| Crystal | Symmetry | Method | Result |
|---|---|---|---|
| tetragonal Sr2ZnPtO6 | No. 87 | r2SCAN | nearest neighbours (Pt–O) 1.95 Å; nearest neighbours (Zn–O) 2.03 Å; nearest neighbours (Sr–O) 2.57 Å |
| orthorhombic SrAg2Zn5 | No. 71 | r2SCAN | formation energy -0.11 eV/atom |
| tetragonal Mg2Zn3SeS4 | No. 119 | r2SCAN | electron mass (in the ab plane) 0.23 m_e; electron mass (along c) 0.24 m_e |
| CsCd4P3 | P4/mmm | r2SCAN+rVV10 | electron density of states mass 0.53 m_e; effective density of conduction states at 300 K 9.6e+18 per cm³; distance to the next conduction band 0.13 eV; hole mass 0.54 m_e; hole density of states mass 0.62 m_e; effective density of valence states at 300 K 1.2e+19 per cm³ |